Calculated properties

Crystal  Symmetry  System  Theory  Remark  Result
Si0.5Ge0.5(100)-(2×1), with one Cl on each dimer atom  -  etch step (*Si)2(*SiCl)GeCl + H(g) → (*Si)(*SiCl)GeHCl + *Si• (H• breaking the Ge-Si back bond, from the Ge side), at a site with one Ge that starts bonded to Cl at 2.16, Si at 2.40, Si at 2.41 and Si at 2.46 Å, whose 2.41 Å bond breaks, 1.22 nm² cell  r2SCAN+rVV10  one random arrangement of the alloy  length of the newly formed Ge–H bond in the product 1.54 Å
silicon adatom on the molybdenum/silicon-terminated (110) face of MoSi2 (C11b)  -  bulk-truncated surface  PBEsol + transition-state theory with r2SCAN vibrations  the same calculation in r2SCAN missed its lab check on pure metals' adatoms; this ideal face wouldn't be stable in equilibrium  log10 of the in-plane defect diffusivity perpendicular to [-110] in cm²/s at 300 °C -7.7
a-HfO2 and a-SiO2 between two TiN(001) electrodes (+1.7 O/nm²)  -  added N atom (bonded to 1 Si at 1.67 Å and 1 Ti at 1.72 Å with an angle of 157°; 2.1 Å into the amorphous SiO2 from the electrode's outer plane) at N on O's site (2.1 Å into the amorphous SiO2 from the electrode's outer plane) in a stack  r²SCAN  one small model of the interface; the stack has a lower, rebuilt form  N Bader charge (ground state) -1.69 e; change in the atom's electron count on creating its core hole, for bands within about 1 eV of the Fermi level -0.01
amorphous Ga2O3  -  Ga atom (bonded to 5 O and 1 H; to 5 O without the defect; 2.05 Å from the defect) at interstitial H (charge -1; as H on metal; nearest metals Ga at 1.6 Å, Ga at 2.0 Å, Ga at 3.1 Å, Ga at 3.6 Å and Ga at 3.6 Å)  r²SCAN  such values missed their lab check; a learned potential made the glass; usually not the lowest form at this charge  gallium-71 quadrupolar coupling C_Q -12.4 MHz; EFG asymmetry parameter η 0.68
low-density amorphous structure of InGaZnO4 at 5.24 grams per cubic centimetre  -  O atom (bonded to 2 In and 1 Ga; 3.69 Å from the defect) at an O vacancy with one H 2.1 Å away (charge -1; as H on metal; the missing O was bonded to 2 Ga and 1 Zn; the metals nearest to the vacant site are Ga at 1.4 Å, Ga at 1.4 Å, Zn at 1.9 Å, Ga at 3.8 Å and In at 3.8 Å)  r²SCAN  such values missed their lab check; a learned potential made the glass; metals trap two of the electrons, and in HSE06 such forms are almost never as stable as charge +1  ¹⁷O QCC (C_Q) 5.25 MHz; EFG asymmetry parameter η 0.20
GaN(0001)–Al2SiO5 interface structure  -  Ga atom (bonded to 1 O at 1.91 Å and 3 N at 1.92 to 1.96 Å; bonded to the added O; 1.6 Å into the GaN from the interface at the N face (000-1) of GaN) at an N dangling bond (backed by three Ga) with O in place of the N (charge 0; 1.2 Å into the GaN from the interface at the N face (000-1) of GaN) in a stack  HSE06 ΔSCF  atoms' shifts narrowly missed their lab check; one small model of the interface  ΔEB(Ga 2p) with respect to the mean EB inside the GaN without the defect 0.35 eV
amorphous Si2N2O terminated with 1.7 NH2, 3.4 OH and 3.4 NH groups per nm²  -  etch step (*N)(*O)2SiF + H2O(g) → (*O)2SiF(OH) + *NH (H2O breaking the Si-N back bond), reactive Si (initial bond lengths to F, O, O, N of 1.59, 1.62, 1.62, 1.70 Å), scission of the 1.70 Å bond, 1.18 nm² supercell  transition-state theory on RPBE//r2SCAN+rVV10  r2SCAN+rVV10 missed its lab check on barriers; a lower path may exist; its edge-sharing tetrahedra may be unusually reactive; one patch of a glass that a learned potential made; one site of one small amorphous model; the path runs on past a lower adduct; the surface is metastable, as it has a lower form  base-10 logarithm of the reaction rate in s⁻¹ per unoccupied site, starting from the gaseous reactant at 1 Torr and 250 °C -10.2; base-10 logarithm of the reaction rate in s⁻¹ per unoccupied site, starting from the gaseous reactant at 1 Torr and 600 °C -5.2; log10(k/s⁻¹) for barrier crossing from the adsorbed state at 25 °C -14.7; log10(k/s⁻¹) for barrier crossing from the adsorbed state at 250 °C -3.0; log10(k/s⁻¹) for barrier crossing from the adsorbed state at 600 °C 3.2
ZB GaAs  -  sodium-for-gallium substitution (Na_{Ga}), charge -1, spin 1/2, about C3v symmetry, nucleus: As with 3 Ga at 2.40 to 2.41 Å and 1 Na at 2.65 Å, 4.55 Å from the atom with the most spin, mean of 3 alike  HSE  the isotropic part lacks core polarization; in a test radical the isotropic part was over 25% off the all-electron value  isotropic part of the ⁷⁵As hyperfine interaction 8.65 MHz; b(⁷⁵As) (anisotropic hf term, A∥ = a + 2b) 5.58 MHz
reaction AlCpI* → Al(Cp)* + I* on Al-terminated D023-ZrAl3(110)  -  -  harmonic transition-state theory on RPBE//rev-vdW-DF2  -  log10 kf(200 °C) in s⁻¹ 12.4; log10 kf(300 °C) in s⁻¹ 12.4; log10 kf(400 °C) in s⁻¹ 12.4; lg(k_rev/s⁻¹) at 300 °C, site-normalised, unit coverages 9.1
FeSi-type RuSi  P213  interstitial platinum (Pt_{i})  r2SCAN with HSE06 band edges  an unsure finite-size correction; a lower state may be missing; a charge may not be stable; this method missed its lab check on levels  zero-phonon line for electron capture in charge state +1 0.41 eV
overall reaction W(C6H6)2(g) + 3H2(g) = W(s) + C6H6(g) + 3C2H4(g)  -  -  optB88-vdW//rev-vdW-DF2  this method missed its lab check, putting depositions too far uphill  ZPE-uncorrected reaction energy (electronic energies only) -1.94 eV; Gibbs free energy of reaction at 200 °C and 1 bar partial pressure of each gas -2.15 eV; Gibbs free energy of reaction at 300 °C and 1 bar partial pressure of each gas -2.28 eV; Gibbs free energy of reaction at 400 °C and 1 bar partial pressure of each gas -2.40 eV
fluorinated m-HfO2(-111) at a coverage of 18.3 F atoms nm⁻²  -  surface Hf atom (bonded to 5 F and 2 O, and to O of the adsorbate; 1.0 Å below the adsorbate-free surface's top heavy atom) beside intact adsorbed SiMe3(OMe), adsorption density 0.76 nm⁻²  PBEsol ΔSCF on r2SCAN+rVV10 geometries  its lab check passed, but had no case like this; the surface is metastable, as it has a lower form; its calibration, in a metal, may not carry over; a bond of the surface opens; less sure, as electrons probably drifted into a level that the hole pulls down; less sure for a transition metal in a compound  Hf 4f7/2 BE (vs. E_vac of the adsorbate-free surface, one-point calibration to experiment) 25.21 eV
stibnite Sb2S3  Pnma  Ge on Sb's site, on the 4c site with 5 S neighbours at a mean 2.70 Å  DD-RSH-CAM  this method missed its lab check  upper limit of the stable charge-state range 1 e; lowest stable charge state q -1 e
diamond cubic Si  Fd-3m  Zn on Si's site next to interstitial H, in its lowest form at each charge  HSE  -  acceptor level (0/−1) above Ev 0.28 eV; ∂(ε(0/-1) − E_VBM)/∂P -5 meV/GPa; pressure coefficient of the (0/-1) transition level relative to the conduction band, as depth below the CBM -13 meV/GPa
SiHCl3* → SiCl3* + H* step on Si-terminated TaSi2(10-12) at a CH3O precoverage of 7.9 nm⁻²  -  in-plane cell area 1.53 nm²  harmonic transition-state theory on r2SCAN+rVV10//rev-vdW-DF2  the same calculation in rev-vdW-DF2 missed its lab check on clean surfaces' barriers; the layer has a lower arrangement that the search missed; the surface itself rearranges; counts from the reactant's rearranged layer; the search may have missed a lower arrangement of the layer; may include a further rebuilding of the surface; the barrier may be too low, as DFT didn't follow the whole path; may be too fast, as any rise to the separated fragments isn't counted  log10 of the reactive sticking coefficient at 300 °C, neglecting site blocking by the layer -4.0
4H-SiC  P63mc  O on C's site next to Ti on Si's site, in its lowest form at each charge  HSE  the spin is unsure; not checked against measurements  defect level E(+1/0) − Ev, hydrostatic strain with ΔV/V₀ = -1.5% 2.301 eV; defect level E(+1/0) − Ev, hydrostatic strain with ΔV/V₀ = +1.5% 2.218 eV; ε(+1/0) − E_VBM at -2% biaxial (001) strain 2.009 eV; ε(+1/0) − E_VBM at +2% biaxial (001) strain 2.326 eV; Fermi level above EV at which the stable charge state changes between +1 and 0, for the lowest-energy defect orientation at -1% strain under uniaxial stress along [100] 2.134 eV; Fermi level above EV at which the stable charge state changes between +1 and 0, for the lowest-energy defect orientation at +1% strain under uniaxial stress along [100] 2.243 eV
a single Zr adatom at a B step (with a triangular microfacet) of Pt(111)  -  -  transition-state theory on PBEsol  the same calculation in r2SCAN+rVV10 missed its lab check on barriers; the adatom is metastable, as it's lower once it enters or rearranges the surface; the prefactor is assumed, and may be tenfold off; only a scale, as the barrier is under 3 kT  step-edge exchange rate per path for adatom descent at 25 °C 2.5e+11 s⁻¹; step-edge exchange rate per path for adatom descent at 100 °C 4e+11 s⁻¹; step-edge exchange rate per path for adatom descent at 250 °C 6.9e+11 s⁻¹; step-edge exchange rate per path for adatom descent at 400 °C 9.4e+11 s⁻¹
H-passivated Ge(100)-2×1 surface made up of H–Ge–Ge–H dimers  -  band of the antisymmetric N-C stretch of CH3 bonded to N (3 modes per cell) at the reacting site after the step Ge-H* + Hf(NMe2)4 → Ge-Hf(NMe2)3* + HNMe2, in-plane cell area of 1.3 nm²  rev-vdW-DF2  not checked against measurements; the product may have lower forms  infrared intensity per cell for polarization perpendicular to the surface 18 km/mol
IrSi  Pnma  Ar_{i} diffusion, on the way Ar takes a site of Si and pushes that atom out, at the highest saddle for diffusion in three dimensions, Ar next to 5 Ir and 4 Si, host Si/Ir displaced off the lattice sites  r²SCAN  -  minimum Ar-Ir distance 2.39 Å; minimum Ar-Si distance 2.65 Å; Ar offset from the closest perfect-lattice Si position (a vacancy) 1.20 Å; separation between the argon atom and the closest vacant iridium lattice site 1.5 Å
zinc blende GaP  -  gold-for-gallium substitution (Au_{Ga}), charge -1, spin 1/2, about Cs symmetry, nucleus: Au with 4 P at 2.40 to 2.42 Å, part of the defect, 2.42 Å from the atom with the most spin  HSE  transition-metal guests' couplings missed their lab check; the orbital term is left out, and may be large  isotropic part of the ¹⁹⁷Au hyperfine tensor -49.8 MHz; dipolar part T of the ¹⁹⁷Au hyperfine coupling (A∥ = a_iso + 2T) 15.4 MHz
perovskite (BaTiO3)_8 containing 4 Ba-site Sr and 4 Ti-site Hf  -  monodomain at 0 K and constant strain, one unstressed quasi-random configuration, SG P1, pseudocubic lattice parameters a ≤ b ≤ c  DFT-LDA  the same calculation in r2SCAN+rVV10 missed its lab check; the cell is polar, so this may be a frozen ferroelectric's response  large-signal permittivity along b over ±1 MV/cm 60.7; induced polarization along b at 1 MV/cm (stiffer sense) 5.10 μC/cm²; dielectric energy density at 1 MV/cm applied in the less easily polarised sense of the b axis 2.50 J/cm³; induced dipole moment per unit volume at 1 MV/cm along the dielectrically softer sense of b 5.48 μC/cm²; energy stored per unit volume in a 1 MV/cm field along the softer of the ±b directions 2.73 J/cm³
amorphous MgSiO3  -  one N2 molecule, at one cell's lowest site, centred 2.5 Å from the nearest atom of the undisturbed glass, closest contact N to Mg 2.44 Å  r2SCAN+rVV10  not checked against measurements; a learned potential made the glass; bonds of the glass change  solution energy (relative to the free gas, negative if bound) 0.01 eV; ΔZPE of dissolution 0.05 eV
the reaction Ir(MeCp)(cod)* → Ir(MeCp)* + cod* on Ir(211)  -  cod: 1,5-cyclooctadiene  harmonic transition-state theory on rev-vdW-DF2  this method missed its lab check on barriers; an adsorbate's ring lies on the surface, and has nearly left its metal; DFT didn't follow the whole path; an earlier saddle may be higher  log10 kf(200 °C) in s⁻¹ 5.6; log10 kf(300 °C) in s⁻¹ 7.0; log10 kf(400 °C) in s⁻¹ 8.0
amorphous ZrF4  -  ligand transfer F* + TiCl4 → Cl* + TiFCl3, which hands Cl to a top Zr atom (originally bonded to 6 F), surface area of 1.39 nm² per cell  ωB97M-V//r2SCAN+rVV10  not checked against measurements; one site of one small amorphous model  reactant adsorption energy before reaction (negative means binding) -0.54 eV; reaction energy at infinite separation of both reactants and products 0.04 eV; reaction energy from the separated reactants to the adsorbed products, before desorption -0.61 eV; desorption energy of the volatile product 0.65 eV